Computed values

crystal; symmetry; theory; result
PtSe2Y3; Fddd; r²SCAN; "mean Bader basin volume V_Bader of Y 15.7 Å^3; mean Bader basin volume V_Bader of Pt 35.5 Å^3; mean Bader basin volume V_Bader of Se 32.6 Å^3"
Rh5Ti6W; Cmmm; r²SCAN; "mean Bader basin volume V_Bader of Ti 9.5 Å^3; mean Bader basin volume V_Bader of W 20.9 Å^3; mean Bader basin volume V_Bader of Rh 20.0 Å^3"
Cs2F12KMo3; R-3m; r2SCAN+U; "mean Bader basin volume V_Bader of Cs 39.5 Å^3; mean Bader basin volume V_Bader of K 19.8 Å^3; mean Bader basin volume V_Bader of Mo 13.0 Å^3; mean Bader basin volume V_Bader of F 16.6 Å^3"
Cl2FOP; P21/c; r2SCAN+rVV10; "mean Bader basin volume V_Bader of P 4.3 Å^3; mean Bader basin volume V_Bader of O 19.5 Å^3; mean Bader basin volume V_Bader of Cl 31.3 Å^3; mean Bader basin volume V_Bader of F 16.0 Å^3"
BaFe3As3; P21/m; r²SCAN; "mean Bader basin volume V_Bader of Ba 27.2 Å^3; mean Bader basin volume V_Bader of Fe 11.7 Å^3; mean Bader basin volume V_Bader of As 27.8 Å^3"
Ag4HfTe4; I-42m; r2SCAN+rVV10; "mean Bader basin volume V_Bader of Ag 24.4 Å^3; mean Bader basin volume V_Bader of Hf 16.3 Å^3; mean Bader basin volume V_Bader of Te 38.2 Å^3"
B7MoSc3; Cmcm; r²SCAN; "mean Bader basin volume V_Bader of Sc 9.9 Å^3; mean Bader basin volume V_Bader of Mo 12.6 Å^3; mean Bader basin volume V_Bader of B 10.3 Å^3"
SrAgAuZn2; Imm2; r²SCAN; "mean Bader basin volume V_Bader of Sr 19.2 Å^3; mean Bader basin volume V_Bader of Ag 22.6 Å^3; mean Bader basin volume V_Bader of Au 28.2 Å^3; mean Bader basin volume V_Bader of Zn 18.5 Å^3"
AlSc2Zn5; Amm2; r²SCAN; "mean Bader basin volume V_Bader of Sc 11.6 Å^3; mean Bader basin volume V_Bader of Zn 18.3 Å^3; mean Bader basin volume V_Bader of Al 15.8 Å^3"
In12La3Pd; P4/mmm; r²SCAN; "mean Bader basin volume V_Bader of La 23.9 Å^3; mean Bader basin volume V_Bader of Pd 21.9 Å^3; mean Bader basin volume V_Bader of In 26.3 Å^3"
C2H6Br3InSe; Pnma; r2SCAN+rVV10; "mean Bader basin volume V_Bader of In 18.9 Å^3; mean Bader basin volume V_Bader of C 11.2 Å^3; mean Bader basin volume V_Bader of H 6.2 Å^3; mean Bader basin volume V_Bader of Se 25.7 Å^3; mean Bader basin volume V_Bader of Br 39.1 Å^3"
Co3InSn2; P6/mmm; r²SCAN; "mean Bader basin volume V_Bader of Co 13.4 Å^3; mean Bader basin volume V_Bader of In 21.6 Å^3; mean Bader basin volume V_Bader of Sn 20.6 Å^3"
FK2NbO3; I4mm; r²SCAN; "mean Bader basin volume V_Bader of K 18.7 Å^3; mean Bader basin volume V_Bader of Nb 9.1 Å^3; mean Bader basin volume V_Bader of O 14.8 Å^3; mean Bader basin volume V_Bader of F 16.1 Å^3"
Mg30O32SnZn; P4/mmm; r²SCAN; "mean Bader basin volume V_Bader of Mg 4.5 Å^3; mean Bader basin volume V_Bader of Zn 8.5 Å^3; mean Bader basin volume V_Bader of Sn 14.8 Å^3; mean Bader basin volume V_Bader of O 14.2 Å^3"
Fe2InY; Pmma; r²SCAN; "mean Bader basin volume V_Bader of Y 16.6 Å^3; mean Bader basin volume V_Bader of Fe 15.2 Å^3; mean Bader basin volume V_Bader of In 28.3 Å^3"
Ag2Al2Au5; C2/m; r²SCAN; "mean Bader basin volume V_Bader of Ag 15.9 Å^3; mean Bader basin volume V_Bader of Au 21.9 Å^3; mean Bader basin volume V_Bader of Al 7.0 Å^3"
Hf4PTe5; C2/m; r2SCAN+rVV10; "mean Bader basin volume V_Bader of Hf 14.6 Å^3; mean Bader basin volume V_Bader of P 23.8 Å^3; mean Bader basin volume V_Bader of Te 35.3 Å^3"
C10H22O2Sn; P-1; r2SCAN+rVV10; "mean Bader basin volume V_Bader of Sn 24.7 Å^3; mean Bader basin volume V_Bader of H 7.0 Å^3; mean Bader basin volume V_Bader of C 8.3 Å^3; mean Bader basin volume V_Bader of O 13.2 Å^3"
Sr3Al2Si4; C2/m; r²SCAN; "mean Bader basin volume V_Bader of Sr 19.8 Å^3; mean Bader basin volume V_Bader of Al 9.8 Å^3; mean Bader basin volume V_Bader of Si 33.7 Å^3"
Ni2P (dinickel phosphide); Fm-3m; r²SCAN; "mean Bader basin volume V_Bader of Ni 10.8 Å^3; mean Bader basin volume V_Bader of P 13.5 Å^3"
Ge4La2Pt3Y; P-4m2; r²SCAN; "mean Bader basin volume V_Bader of La 22.1 Å^3; mean Bader basin volume V_Bader of Y 15.2 Å^3; mean Bader basin volume V_Bader of Pt 25.1 Å^3; mean Bader basin volume V_Bader of Ge 19.2 Å^3"
Cu3GeSc3Si2; P-62m; r²SCAN; "mean Bader basin volume V_Bader of Sc 10.9 Å^3; mean Bader basin volume V_Bader of Cu 15.0 Å^3; mean Bader basin volume V_Bader of Ge 20.5 Å^3; mean Bader basin volume V_Bader of Si 21.5 Å^3"
La4LiNiO8; Cmmm; r2SCAN+U; "mean Bader basin volume V_Bader of Li 2.6 Å^3; mean Bader basin volume V_Bader of La 17.6 Å^3; mean Bader basin volume V_Bader of Ni 7.2 Å^3; mean Bader basin volume V_Bader of O 12.7 Å^3"
AgAl2V; P4/mmm; r²SCAN; "mean Bader basin volume V_Bader of V 13.3 Å^3; mean Bader basin volume V_Bader of Ag 19.4 Å^3; mean Bader basin volume V_Bader of Al 14.1 Å^3"